When a neutral W vacancy (site 4 of 4) in W2Se3Te (Pmm2) (24-atom cell) is calculated with r2SCAN+rVV10, the mean outward NN displacement Δr around the defect is 0.009 Å and the maximum change in position of a host atom is 0.252 Å.

When a neutral In vacancy (6-fold site) in CdZnIn4O8 (C2/m) (28-atom cell) is calculated with r²SCAN, the mean outward NN displacement Δr around the defect is 0.195 Å and the maximum change in position of a host atom is 0.319 Å.

When neutral V_Zn (site 4 of 4) in Zn4STe3 (R3m, #160) (32-atom cell) is calculated with r²SCAN, the mean outward NN displacement Δr around the defect is -0.108 Å and the maximum change in position of a host atom is 0.134 Å.

We ran r²SCAN on a neutral In-on-Mg antisite in Mg4In4Sn (I4/mmm) (27-atom cell) and found that its mean outward NN displacement Δr around the defect is 0.018 Å and its maximum change in position of a host atom is 0.140 Å.

We ran r²SCAN on neutral V_Ge in Sn2GeSi (P6_3mc, #186) (32-atom cell) and found that its mean outward NN displacement Δr around the defect is -0.528 Å and its maximum change in position of a host atom is 2.087 Å.

When a neutral Ti vacancy (14-fold site) in Ti4Fe5Al (P4/mmm) (40-atom cell) is calculated with r²SCAN (remark: doubtful: a label or description may not fit the structure that was computed), the mean outward NN displacement Δr around the defect is -0.027 Å.

When neutral V_Rh (5-fold site) in La2Rh3ZnP4 (P-4m2, #115) (30-atom cell) is calculated with r²SCAN, the mean outward NN displacement Δr around the defect is 0.079 Å and the maximum change in position of a host atom is 0.302 Å.

When neutral V_Te (site 5 of 7) in Be3Zn4Te7 (R3m, #160) (42-atom cell) is calculated with r²SCAN, the mean outward NN displacement Δr around the defect is 0.040 Å and the maximum change in position of a host atom is 1.371 Å.

When neutral V_Po in zinc-blende ZnPo (32-atom cell) is calculated with r²SCAN, the mean outward NN displacement Δr around the defect is -0.719 Å and the maximum change in position of a host atom is 0.719 Å.

When neutral S_Se in Cs2PtSSe (Imm2, #44) (35-atom cell) is calculated with r²SCAN, the mean outward NN displacement Δr around the defect is -0.049 Å and the maximum change in position of a host atom is 0.052 Å.

We ran r²SCAN on neutral V_Sn (site 2 of 6) in Sn3Ge3Si (Imm2, #44) (28-atom cell) (remark: doubtful: a label or description may not fit the structure that was computed) and found that its mean outward NN displacement Δr around the defect is -0.922 Å.

When a neutral Cu vacancy in Hf2Cu2Ga (P4/mbm) (30-atom cell) is calculated with r²SCAN, the mean outward NN displacement Δr around the defect is -0.030 Å and the maximum change in position of a host atom is 0.094 Å.